DFT results

When BeZnS2 [No. 33] is calculated with PBEsol, the hole effective mass (harmonic mean over directions) is 0.555 mₑ, the VRH shear modulus G is 47.19 GPa, the Hill Young's modulus E_H is 120.0 GPa, the isotropic Poisson ratio (VRH) is 0.271 and the longitudinal wave speed c_L in a polycrystal is 6.565 km s⁻¹.
When MnS2O6F2 [No. 147] is calculated with HISS, the hole effective mass (harmonic mean over directions) is 3.982 mₑ and the highest spin magnetic moment among all atomic sites is 4.498 μ_B.
When Zn2GeTe4 [No. 121] is calculated with r2SCAN, the hole effective mass (harmonic mean over directions) is 0.356 mₑ.
When LaAuAsH [P3m1] is calculated with PBEsol (remark: doubtful: the gap is so narrow that the bands may be inverted), the hole effective mass (harmonic mean over directions) is 0.135 mₑ.
We ran r2SCAN on Cs2KMoBrCl5 [No. 107] (remark: doubtful) and found that its hole effective mass (harmonic mean over directions) is 3.398 mₑ.
We ran LMBJ on Ba3SrMg2Si4O14 [Cm] (remark: doubtful) and found that its hole effective mass (harmonic mean over directions) is 4.808 mₑ.
We ran r2SCAN-L on a sheet of CaSn2Br6 [C2/m] (2 layers) (remark: doubtful) and found that its hole effective mass (harmonic mean over directions) is 1.976 mₑ.
We ran r2SCAN on a free-standing 2D crystal of CaOBr [No. 12] (3L) (remark: doubtful) and found that its hole effective mass (harmonic mean over directions) is 4.405 mₑ.
We ran LDA on Ag2B2TeSe3 [No. 1] (remark: doubtful) and found that its hole effective mass (harmonic mean over directions) is 0.266 mₑ.
We ran rVV10 on USeO5 [No. 11] and found that its hole effective mass (harmonic mean over directions) is 2.535 mₑ.
When TiMnRhGe [No. 216] is calculated with r2SCAN, the hole effective mass (harmonic mean over directions) is 0.322 mₑ, the VRH shear modulus G is 116.8 GPa, the Hill Young's modulus E_H is 298.2 GPa, the single-crystal elastic constant C11 is 377.3 GPa and the single-crystal elastic constant C12 is 145.2 GPa.
We ran r2SCAN on HfSn2SiO8 [No. 71] and found that its hole effective mass (harmonic mean over directions) is 1.625 mₑ, its VRH shear modulus G is 103.7 GPa, its Hill Young's modulus E_H is 269.3 GPa, its alloy formation enthalpy from the Immm parent compounds Sn3SiO8 and Hf3SiO8 is 12.61 meV per atom, its isotropic Poisson ratio (VRH) is 0.299 and its longitudinal wave speed c_L in a polycrystal is 7.122 km s⁻¹.
We ran TPSS on InAlGa4PAs5 [Cm] and found that its hole effective mass (harmonic mean over directions) is 0.121 mₑ.
When Rb2CaZn2Se2S2 [No. 8] is calculated with r2SCAN+D4 (remark: doubtful), the hole effective mass (harmonic mean over directions) is 0.871 mₑ.
We ran TPSS on Mg2NiS4 [No. 65] (remark: doubtful: the gap is so narrow that the bands may be inverted) and found that its hole effective mass (harmonic mean over directions) is 1.202 mₑ.
When W2S2TeSe [No. 44] is calculated with r2SCAN+D3(BJ), the hole effective mass (harmonic mean over directions) is 1.297 mₑ and the alloy formation enthalpy from the P-6m2 parent compounds WSSe and WSTe is -1.404 meV per atom.
When WMoSSe3 [P21/m] is calculated with GLLB-SC, the hole effective mass (harmonic mean over directions) is 0.926 mₑ.
When Fr3OI [P63/mmc] is calculated with PBEsol (remark: doubtful), the hole effective mass (harmonic mean over directions) is 1.671 mₑ.
When Ag2MnCr2S6 [C2/m] is calculated with r2SCAN, the hole effective mass (harmonic mean over directions) is 1.666 mₑ and the highest spin magnetic moment among all atomic sites is 3.219 μ_B.
When Ba2SrAl2As4 [C2/m] is calculated with r2SCAN+D3(BJ), the hole effective mass (harmonic mean over directions) is 0.594 mₑ.
We ran r2SCAN+D3(BJ) on YTaN2O [No. 26] and found that its hole effective mass (harmonic mean over directions) is 0.910 mₑ.
We ran LAK on GaAl2As3 [No. 36] and found that its hole effective mass (harmonic mean over directions) is 0.301 mₑ.
We ran r2SCAN on TlInTiF6 [Cm] and found that its hole effective mass (harmonic mean over directions) is 2.270 mₑ.
When Cd3Zn3Te4Se2 [No. 8] is calculated with r2SCAN, the hole effective mass (harmonic mean over directions) is 0.233 mₑ.